Computed values

GeSiO$_4$ (No. 31), +1.5% shear, axes [001] and [100]
functional: r²SCAN
hole effective mass (harmonic mean over directions): 1.288 m0
strain energy per atom: 1.167 meV/atom
shear component of the stress tensor: 2.921 GPa

Al$_4$B$_4$N$_4$As$_3$P (No. 187), biaxial ε$_∥$ = +4.5%, (0001) plane
functional: r²SCAN+D3(BJ)-ATM
volume: 16.9 A^3/atom

MoRu3 (P3m1), +3% uniaxial strain along [0001], other dimensions held
functional: r²SCAN
strain energy per atom: 21.85 meV/atom
tension-positive uniaxial stress: 16.19 GPa

PbZrO3 (Amm2), +2.4% biaxial strain in the (001) plane, other dimensions held
functional: PET-MAD-S 1.6 (machine-learned potential)
strain energy per atom: 17.33 meV/atom
average in-plane stress (tensile positive): 7.488 GPa

AlBNP (No. 156), (0001) plane strained biaxially by +2%, remaining dimensions unchanged
functional: PET-OMat-S (machine-learned potential)
lowest zone-center optical phonon frequency (negative if imaginary): 172.1 cm^-1

BaSrRu$_2$O$_6$ (No. 38), biaxial ε$_∥$ = +0.75%, (100) plane
functional: GGA-PBE
volume: 13.1 A^3/atom

InAl$_3$N$_4$ (No. 6)
functional: GGA-PBEsol
computed direct band gap: 2.073 eV

LaLuAl$_2$O$_6$ (No. 164), biaxial ε$_∥$ = +1.5%, (11-20) plane
functional: MACE-MPA-0 (machine-learned potential)
strain energy per atom: 3.257 meV/atom
average in-plane stress (tensile positive): 2.818 GPa

WS$_3$ (No. 221)
functional: GGA-PBEsol
DOS at the Fermi level: 0.632 states/eV per atom

Sn$_5$C$_3$Ge$_2$ (No. 156)
functional: PET-MAD-S 1.6 (machine-learned potential)
K$_0$: 46 GPa

RbCaHfNbO$_6$ (No. 216), constrained to the KCaHfNbO$_6$ lattice
functional: HSE06
computed electronic band gap: 3.91 eV

Pb$_2$SiGe$_3$ (No. 156)
functional: r²SCAN
volume: 28.3 A^3/atom